crystal	space group	case	method	remark	result
GaN	-	substitutional iron impurity at the gallium site, charge 0, spin 5/2, about C3v symmetry, nucleus: Ga with 4 N at 1.94 to 1.95 Å, 3.18 Å from the atom with the most spin, mean of 3 alike	r2SCAN on HSE06 geometries	-	⁶⁹Ga quadrupolar coupling constant C$_Q$ 3.55 MHz; integrated spin magnetization in the atom's Voronoi volume 0.010 electrons
Cu at an Ta site in a-Ta$_4$N	-	averaged over the different sites	DFT-r2SCAN	not checked against measurements; a learned potential made the glass; sites were chosen for an easy hop of the host's atom	vacancy exchange barrier with a neighboring Ta vacancy 0.56 eV
Al_Hf–V_O pair at the 180° (010) DW in polar o-phase HfO$_2$ (Pca2_1)	-	Pbca-type DW (tetragonal-mode reversal, no polar-layer shift), charge state +1, complex at (0, 0, 0) and (0.25, -0.25, 0.25) of the nonpolar parent, 3-coordinate O site, 53 Å² of DW per complex	PBEsol on r2SCAN+rVV10 geometries	not checked against measurements; uncorrected for its images' field, which can attract the wall	defect binding energy at the domain wall, where positive values favour binding -0.003 eV; magnitude of the defect energy difference between the two domains 0.272 eV
Si(110) surface with each topmost Si atom bonded to one H atom	-	etch step (*Si)(*SiH)2SiH + H2(g) → (*Si)(*SiH)SiH2 + *SiH2 (H2 breaking the Si-Si chain bond), 1.25 nm² supercell	HSE06-D3(BJ)//r2SCAN+rVV10	its k-points omit Γ, so the gap may be too wide	computed E$_g$ of the thin slab before reaction, surface states included 2.51 eV; slab valence band maximum (VBM) including surface states, relative to vacuum, before reaction -5.54 eV; E$_{LUMO}$ − E$_{vac}$ of the slab before reaction -3.03 eV; computed gap between the highest occupied and lowest unoccupied levels of the thin slab at the TS, including surface states 2.18 eV; computed thin-slab energy gap with the products still on the surface, taking surface states into account 2.51 eV
amorphous Ga-Zn oxide (Ga:Zn = 1:1)	-	O atom (bonded to 1 Ga and 2 Zn; 3.45 Å from the defect) at an O vacancy (charge +2; the missing O was bonded to 1 Ga and 3 Zn; nearest metals Ga at 2.5 Å, Zn at 2.6 Å, Zn at 2.7 Å, Zn at 2.8 Å and Ga at 3.6 Å)	DFT-r2SCAN	such values missed their lab check; a learned potential made the glass; includes a lasting rearrangement of the glass; the sign means little, as η is near 1	¹⁷O C_Q -3.84 MHz; EFG asymmetry parameter η 0.95
bilayer MoS$_2$ (0° twist, sliding from AbA BcB to AbA CaC)	-	with +1% biaxial strain applied, stacking notation starts at the bottom, capitals mark anions	HSE06-D3(BJ) on r2SCAN+rVV10 geometries	not checked against measurements	change in the electrostatic potential jump, upper minus lower vacuum 105.1 mV; 2D switchable OOP polarization (half the absolute change in dipole moment per area) 0.465 pC/m
α-Al$_2$O$_3$	-	substitutional tungsten impurity at the aluminum site	r2SCAN with HSE06 band edges	such peaks were too low in GaN	PL peak position for radiative hole capture by the 0 charge state 3.22 eV
CaAl$_2$Ge$_2$	P$\bar{3}$m1	DFT-r2SCAN optimised crystal structure	LAK	its Fermi surface is small, so slight doping could change this greatly	(ρ₀λ)_a, constant mean free path 573 ×10⁻¹⁶ Ω m²; ρλ along the c axis at constant λ 1490 ×10⁻¹⁶ Ω m²; resistivity scaling figure of merit ρλ (constant-λ approximation, from orientation-averaged σ) 721 ×10⁻¹⁶ Ω m²
GaAs	-	hydrogen-nitrogen pair (H$_\text{i}$–N$_\text{As}$), charge +1, C3v symmetry, local vibrational mode: the highest of 4, mainly a stretch of N-H	DFT-r2SCAN	-	H→D isotope shift of the defect's harmonic vibrational frequency -896.0 cm⁻¹; ν(H)/ν(D) (harmonic, H → D at the defect) 1.370; isotopic shift in harmonic frequency on replacing the defect's ¹⁴N with ¹⁵N -7.1 cm⁻¹
HfSiO4	I41/amd	vacancy of O, charge 0	DFT-r2SCAN	the vacancy's electrons may be shared out unevenly	Q_Si (Bader, single atom at r = 1.4 Å from the defect centre) 1.89 e; Q_Hf (Bader, single atom at r = 2.1 Å from the defect centre) 2.64 e; Q_Hf (Bader, single atom at r = 2.3 Å from the defect centre) 2.66 e; ⟨q$_{Bader}$⟩ over 2 O atoms at 2.4 Å from the defect centre -1.49 e; ⟨q$_{Bader}$⟩ over 2 O atoms at 2.7 Å from the defect centre -1.47 e; ⟨q$_{Bader}$⟩ over 4 O atoms at 2.8 Å from the defect centre -1.49 e
clean W(110)	-	ordered monolayer of the carboxylic acid C3H6O2 (R-COOH → RCOO* + ½ H2, R = ethyl), 1-molecule cell, 4.72 molecules/nm²	rev-vdW-DF2	this kind of calculation missed its lab check; such changes were mostly too negative	work function difference (coated minus uncoated) -2.14 eV
cubic Sc$_2$O$_3$	Ia$\bar{3}$	substitutional boron impurity at the scandium site, 24d site, 6 oxygen neighbours, average distance 2.12 Å, growth conditions that minimize the formation energy, with boron at -0.15 eV and scandium at -3.1 eV relative to the pure elements	r2SCAN with HSE06 band edges	not checked against measurements	formation energy with the Fermi level at midgap 2.25 eV
Ge	Fd-3m	intrinsic stacking fault on (111)	LDA on r2SCAN geometries	-	fault energy per unit area 72.4 mJ/m²
amorphous SiBCN with 8 at.% H (Si$_{28}$B$_{24}$N$_{54}$C$_8$H$_{10}$ model)	-	reaction Si-N + NH3 → Si-NH2 + H-N of one molecule with one Si-N bond, one bond chosen as representative, 1.75 Å long, coordination 4 N at the attacked Si and 3 Si at the leaving N, angles to the bond at that N 99° and 125°	PBE0-D3(BJ) on r2SCAN+rVV10 geometries	the glass is a bond-switching model; this glass's gap and easiest reactions may be those of defects; the attacked bond doesn't fully break; the search may have missed a lower form	computed E$_g$ (supercell, Γ, product state) 3.79 eV
NiSi	Pnma	suspended 1 nm diameter [010]-oriented nanowire, Ni$_{11}$Si$_{11}$ per period, 22 atoms in total	PBEsol on rescaled r2SCAN geometries	this method missed its lab check on elements' work functions	work function 4.65 eV
α-GeTe	-	substitutional bismuth impurity at the tellurium site	DD-RSH-CAM	this method missed its lab check	most positive stable charge state 0.00 e; minimum stable charge q$_{min}$ -1 e